When a substitutional arsenic impurity at the sulfur site in a sheet of copper tungsten sulfide (Cu₂WS₄) (25% As) is calculated with GGA-PBEsol (remark: doubtful), the electron work function is 5.55 eV. When a substitutional bismuth impurity at the tellurium site (3-fold site) in a sheet of Sb₂SeTe₂ (1 in 14) is calculated with GGA-PBEsol, the calculated maximum gap around the Fermi energy is 0.748 eV and the calculated energy gap between occupied and unoccupied states is 0.000 eV.